First-principles data

Crystal & System & Functional & Remark & Core-level Zn 2p binding-energy shift (relative to its element's mean in the defect-free film) [eV] \\
\hline
a-InGaZnO$_{4}$ at a low density of 5.24 g/cm³ & Zn atom (with a share of the trapped electrons; neighbours O at 1.92, 1.93 and 2.37 Å; nearest metal Ga at 2.41 Å; 1.9 Å from the defect) at an O vacancy (charge 0; the missing O was bonded to 2 Ga and 1 Zn; nearest metals Ga at 1.7 Å, Ga at 1.8 Å, Zn at 1.9 Å, Zn at 2.9 Å and Zn at 3.6 Å) & HSE06 ΔSCF on r²SCAN geometries & not checked against measurements; a learned potential made the glass & -0.28 \\
amorphous oxide of In and Zn in the atomic ratio 1:3 & Zn atom (neighbours O at 1.89, 1.92, 2.05 and 2.32 Å; nearest metal Zn at 2.83 Å; 2.7 Å from the defect) at an O vacancy (charge +2; the missing O was bonded to 1 In and 3 Zn; nearest metals Zn at 1.9 Å, In at 2.6 Å, Zn at 2.7 Å, Zn at 2.7 Å and Zn at 3.1 Å) & r²SCAN ΔSCF & not checked against measurements; a learned potential made the glass; without the cell's charged background, about 0.2 eV higher per unit of positive charge & 0.01 \\